First-principles data

| crystal | case | functional | remark | result |
|---|---|---|---|---|
| a free-standing (100) film of 6 cation layers cut from non-polar orthorhombic (Pbcn) ZrO2 | indexed on a 5.0 × 5.6 × 5.2 Å cell, at +3% biaxial strain, bare | r2SCAN+rVV10 | not checked against measurements; the Pbcn crystal isn't quite a minimum; it may have no barrier to the lower form; only metastable | relative energy (vs. this slab's lowest-energy structure found) 12 meV per cation |
| free-standing (100) slab of polar orthorhombic (Pca21) Hf₀.₅Zr₀.₅O₂ with 6 cation layers | c is the polar axis, cation planes alternate between Hf and Zr, in-plane strain +3% (biaxial), nothing adsorbed | r2SCAN+rVV10 | not checked against measurements; it may have no barrier to the lower form; only metastable | relative energy (vs. this slab's lowest-energy structure found) 130 meV per cation; E_vac at the face with positive polarisation charge referenced to E_vac at the face with negative polarisation charge -0.43 eV |